KAg2SbBr6 (#146) / r2SCAN+rVV10 / E(VB) − E(VB−1) 0.00 eV
C2H6O2S (#63) / r2SCAN+rVV10 / average Bader volume of C 10.8 Å^3 / average Bader volume of H 5.5 Å^3 / average Bader volume of O 18.0 Å^3 / average Bader volume of S 6.9 Å^3
Ca2Pd5Cu2Ge (#127) / r2SCAN / ratio of absorption cross-section to particle volume for a small sphere suspended in water at wavelengths of 400 to 700 nm 17 μm²/μm³ / ratio of absorption cross-section to particle volume for a small sphere suspended in water at wavelengths of 700 to 1350 nm 5.8 μm²/μm³
digallium pentatelluride (#9) / r2SCAN+rVV10 / G-modulus 12.6 GPa / elastic modulus 31.3 GPa / Poisson ratio 0.24 / ρ 5.70 g/cm³ / inverse volume compressibility 18.7 GPa / elastic anisotropy index Aᵁ 1.1; vs expt.: Ga2Te5 (tetragonal, I4/m): density 5.85 g/cm³
Ba2PtBiN (#123) / r2SCAN+rVV10 / plasma energy ħω_p 4.32 eV / root mean square (RMS) electron velocity on the Fermi surface 8.77 ×10⁵ m/s / ρ_0λ product 23.3 ×10⁻¹⁶ Ω m² / minimum plasma frequency 0.86 eV / largest principal plasma frequency 7.39 eV / resistivity–mean free path product along the best axis 8.02 ×10⁻¹⁶ Ω m²
SrSc2Zn9 (#166) / r2SCAN / scandium 3d occupation number per atom 2.1 / E_F-referenced center of mass of the occupied Sc 3d partial DOS -1.44 eV / zinc 3d occupation number per atom 10 / E_F-referenced center of mass of the occupied Zn 3d partial DOS -7.50 eV
Sr2MgZn4Sn3 (#115) / r2SCAN / plasma energy ħω_p 3.67 eV / root mean square (RMS) electron velocity on the Fermi surface 6.86 ×10⁵ m/s / ρ_0λ product 27.1 ×10⁻¹⁶ Ω m² / minimum plasma frequency 1.68 eV / largest principal plasma frequency 4.34 eV / resistivity–mean free path product along the best axis 19.9 ×10⁻¹⁶ Ω m²
La2N2Te (#15) / r2SCAN with spin–orbit coupling / spin-orbit-induced spin splitting in the valence band 0.00 meV / VB spin-splitting coefficient α 0.00 eV Å / CB spin splitting 0.00 meV / k-linear conduction-band spin-splitting coefficient 0.00 eV Å
MnZn2Al (#123) / r2SCAN / electric field gradient (EFG) V_zz at manganese nuclei 0.57 ×10²¹ V/m² / η_Q(Mn) 0.00 / magnitude of the Mn quadrupole coupling constant 4.55 MHz / highest zero-field quadrupole resonance frequency of the Mn nuclei 1.37 MHz / electric field gradient (EFG) V_zz at zinc nuclei 2.65 ×10²¹ V/m² / η_Q(Zn) 0.35
LaPrBr5 (#11) / r2SCAN+rVV10 / effective mass of holes in the b direction 5.5 m_e / effective mass of holes in the [101] direction 14 m_e
TlZnSnCl5 (#15) / r2SCAN+rVV10 / formation energy -1.3 eV/atom
RuRh3Pt4 (#12) / r2SCAN / bulk modulus B_0 284 GPa
Na2MnHf2Se6 (#12) / r2SCAN+rVV10 / manganese 3d occupation number per atom 5.3 / VBM-referenced center of mass of the occupied Mn 3d partial DOS -2.78 eV / hafnium 5d occupation number per atom 2.6 / selenium 4p occupation number per atom 4.8 / VBM-referenced center of mass of the occupied Se 4p partial DOS -2.62 eV
MgZrRhIr (F-43m) / r2SCAN / plasma energy ħω_p 2.61 eV / root mean square (RMS) electron velocity on the Fermi surface 5.06 ×10⁵ m/s / ρ_0λ product 39.4 ×10⁻¹⁶ Ω m²
Sc5Ni2Al4 (#55) / r2SCAN / formation energy -0.6 eV/atom
Ba2Ag6InAl (#12) / r2SCAN / optical dielectric constant (real part, 633 nm) -9.5 / ε_2 at 633 nm 13